Simulation summary

gaseous SbMe3, name: trimethylantimony
functional: binary-encounter-Bethe (BEB) theory on G0W0 levels//ωB97X-D3(BJ)
remark: not checked against measurements
total electron ionization cross section at 70 eV: 15.0 Å²
total electron ionization cross section at 100 eV: 14.1 Å²
total electron ionization cross section at 200 eV: 10.7 Å²
total electron ionization cross section at 500 eV: 6.03 Å²
total electron ionization cross section at 1000 eV: 3.59 Å²

gaseous IrMe(CO)2, name: dicarbonyl(methyl)iridium
functional: binary-encounter-Bethe (BEB) theory on G0W0 levels//ωB97X-D3(BJ)
remark: not checked against measurements
total electron ionization cross section at 70 eV: 16.2 Å²
total electron ionization cross section at 100 eV: 16.0 Å²
total electron ionization cross section at 200 eV: 13.0 Å²
total electron ionization cross section at 500 eV: 7.86 Å²
total electron ionization cross section at 1000 eV: 4.82 Å²

gaseous SiH2F(NsBu2), name: (di-sec-butylamino)fluorosilane
functional: binary-encounter-Bethe (BEB) theory on G0W0 levels//ωB97X-D3(BJ)
remark: not checked against measurements
total electron ionization cross section at 70 eV: 29.8 Å²
total electron ionization cross section at 100 eV: 29.1 Å²
total electron ionization cross section at 200 eV: 23.2 Å²
total electron ionization cross section at 500 eV: 13.7 Å²
total electron ionization cross section at 1000 eV: 8.29 Å²

gaseous B(vinyl), name: vinylboron
functional: binary-encounter-Bethe (BEB) theory on G0W0 levels//ωB97X-D3(BJ)
remark: not checked against measurements
total electron ionization cross section at 70 eV: 7.25 Å²
total electron ionization cross section at 100 eV: 6.92 Å²
total electron ionization cross section at 200 eV: 5.34 Å²
total electron ionization cross section at 500 eV: 3.07 Å²
total electron ionization cross section at 1000 eV: 1.85 Å²

gaseous SbMe2(OiPr), name: isopropoxodimethylantimony
functional: binary-encounter-Bethe (BEB) theory on Hartree-Fock orbitals with an ωB97M-V threshold
remark: not checked against measurements
total electron ionization cross section at 70 eV: 19.5 Å²
total electron ionization cross section at 100 eV: 18.9 Å²
total electron ionization cross section at 200 eV: 14.9 Å²
total electron ionization cross section at 500 eV: 8.70 Å²
total electron ionization cross section at 1000 eV: 5.25 Å²

gaseous SiCl(NHMe), name: chloro(methylamido)silicon
functional: binary-encounter-Bethe (BEB) theory on G0W0 levels//ωB97X-D3(BJ)
remark: not checked against measurements
total electron ionization cross section at 70 eV: 12.5 Å²
total electron ionization cross section at 100 eV: 11.9 Å²
total electron ionization cross section at 200 eV: 9.13 Å²
total electron ionization cross section at 500 eV: 5.22 Å²
total electron ionization cross section at 1000 eV: 3.13 Å²

gaseous ScCp2(SH), name: bis(cyclopentadienyl)(sulfanyl)scandium
functional: binary-encounter-Bethe (BEB) theory on Hartree-Fock orbitals with an ωB97M-V threshold
remark: not checked against measurements
total electron ionization cross section at 70 eV: 28.7 Å²
total electron ionization cross section at 100 eV: 27.6 Å²
total electron ionization cross section at 200 eV: 21.7 Å²
total electron ionization cross section at 500 eV: 12.6 Å²
total electron ionization cross section at 1000 eV: 7.62 Å²

gaseous Co(CO)2(NO), name: dicarbonyl(nitrosyl)cobalt
functional: binary-encounter-Bethe (BEB) theory on G0W0 levels//ωB97X-D3(BJ)
remark: not checked against measurements; spin-contaminated
total electron ionization cross section at 70 eV: 12.7 Å²
total electron ionization cross section at 100 eV: 13.2 Å²
total electron ionization cross section at 200 eV: 11.8 Å²
total electron ionization cross section at 500 eV: 7.77 Å²
total electron ionization cross section at 1000 eV: 4.95 Å²

gaseous GaH2I, name: dihydridoiodogallium
functional: binary-encounter-Bethe (BEB) theory on G0W0 levels//ωB97X-D3(BJ)
remark: not checked against measurements
total electron ionization cross section at 70 eV: 9.48 Å²
total electron ionization cross section at 100 eV: 8.82 Å²
total electron ionization cross section at 200 eV: 6.72 Å²
total electron ionization cross section at 500 eV: 3.97 Å²
total electron ionization cross section at 1000 eV: 2.46 Å²

gaseous SiMe3I, name: iodotrimethylsilane
functional: binary-encounter-Bethe (BEB) theory on G0W0 levels//ωB97X-D3(BJ)
remark: not checked against measurements
total electron ionization cross section at 70 eV: 18.6 Å²
total electron ionization cross section at 100 eV: 17.4 Å²
total electron ionization cross section at 200 eV: 13.1 Å²
total electron ionization cross section at 500 eV: 7.37 Å²
total electron ionization cross section at 1000 eV: 4.39 Å²

gaseous SiF(NH2)2, name: diamidofluorosilicon
functional: binary-encounter-Bethe (BEB) theory on G0W0 levels//ωB97X-D3(BJ)
remark: not checked against measurements
total electron ionization cross section at 70 eV: 9.54 Å²
total electron ionization cross section at 100 eV: 9.47 Å²
total electron ionization cross section at 200 eV: 7.77 Å²
total electron ionization cross section at 500 eV: 4.69 Å²
total electron ionization cross section at 1000 eV: 2.88 Å²

gaseous Si(OH)2(OEt), name: ethoxodihydroxosilicon
functional: binary-encounter-Bethe (BEB) theory on G0W0 levels//ωB97X-D3(BJ)
remark: not checked against measurements
total electron ionization cross section at 70 eV: 14.3 Å²
total electron ionization cross section at 100 eV: 14.3 Å²
total electron ionization cross section at 200 eV: 11.7 Å²
total electron ionization cross section at 500 eV: 7.05 Å²
total electron ionization cross section at 1000 eV: 4.31 Å²

gaseous WF2(OH), name: difluoro(hydroxo)tungsten
functional: binary-encounter-Bethe (BEB) theory on G0W0 levels//ωB97X-D3(BJ)
remark: not checked against measurements; a ground state's spin is unsure
total electron ionization cross section at 70 eV: 9.42 Å²
total electron ionization cross section at 100 eV: 9.63 Å²
total electron ionization cross section at 200 eV: 8.33 Å²
total electron ionization cross section at 500 eV: 5.27 Å²
total electron ionization cross section at 1000 eV: 3.29 Å²

gaseous MgCp(OtBu), name: (tert-butoxo)(cyclopentadienyl)magnesium
functional: binary-encounter-Bethe (BEB) theory on G0W0 levels//ωB97X-D3(BJ)
remark: not checked against measurements
total electron ionization cross section at 70 eV: 28.3 Å²
total electron ionization cross section at 100 eV: 27.4 Å²
total electron ionization cross section at 200 eV: 21.6 Å²
total electron ionization cross section at 500 eV: 12.6 Å²
total electron ionization cross section at 1000 eV: 7.59 Å²

gaseous SnCl2Br, name: bromodichlorotin
functional: binary-encounter-Bethe (BEB) theory on G0W0 levels//ωB97X-D3(BJ)
remark: not checked against measurements
total electron ionization cross section at 70 eV: 14.9 Å²
total electron ionization cross section at 100 eV: 13.9 Å²
total electron ionization cross section at 200 eV: 10.4 Å²
total electron ionization cross section at 500 eV: 5.79 Å²
total electron ionization cross section at 1000 eV: 3.43 Å²